DFT results

r²SCAN run on interstitial C at the Σ7 (321)[-111] symmetric tilt grain boundary in CsCl-type NiAl, most stable interstitial site, one solute atom per 0.92 nm² (remark: not checked against measurements) finished: segregation energy from an interstitial site in bulk NiAl (negative if bound) = -1.83 eV
r2SCAN+rVV10 run on interstitial N at the coincidence interface of NiAl(110) with two sheets of graphene, solute density one per 1.04 nm², 9:20 coincidence cell, 30° rotation, graphene strained by 0.8% and -1.2% (remark: not checked against measurements; an idealized interface, with no sites tried inside the graphene) finished: segregation energy from an interstitial site in bulk NiAl (negative if bound) (most stable site) = -1.82 eV
RPBE run on F in an interstitial site at the commensurate NiAl(110)/3C-SiC(111) interface with Si termination on the SiC side, interfacial solute density of one atom per 1.16 nm², 10:14 surface cells in coincidence at 10.9°, SiC side strained by 1.4% and -0.6% (remark: not checked against measurements; an idealized interface, with no sites tried inside the SiC) finished: segregation energy from an interstitial site in bulk NiAl (negative if bound) (most stable site) = -2.57 eV
PBEsol run on interstitial B at the coincidence interface of NiAl(110) with bcc Ta(110), interfacial solute density of one atom per 0.70 nm², 2:3 surface cells in coincidence at 0°, tantalum layer strained by 0.1% and 0.1% (remark: not checked against measurements; an idealized interface, with no sites tried inside the Ta) finished: segregation energy from an interstitial site in bulk NiAl (negative if bound) (most stable site) = -4.07 eV